Calculated properties

compound; symmetry; method; V/N [Å3/atom]
Li4(BH4)Cl3; P31c, #159; PBEsol; 13.8